DFT results

1. ordered Hf0.5Zr0.5C (R-3m): r²SCAN TCR at 300 K 0.51 % per K, resistivity ρ at T = 77 K 0.95 μΩ-cm, lowest 8 nm nanowire resistivity among the three axes at 300 K 53 μΩ-cm, current-weighted MFP at 300 K 22 nm, Drude relaxation time at 300 K 27 fs, electron thermal conductivity ke at 300 K (WF law) 47 W m⁻¹ K⁻¹
2. HoRu3B2 (P6/mmm): r²SCAN TCR at 300 K 0.37 % per K, resistivity ρ at T = 77 K 7.0 μΩ-cm, lowest 8 nm nanowire resistivity among the three axes at 300 K 32 μΩ-cm, current-weighted MFP at 300 K 3.0 nm, Drude relaxation time at 300 K 5.9 fs, electron thermal conductivity ke at 300 K (WF law) 18 W m⁻¹ K⁻¹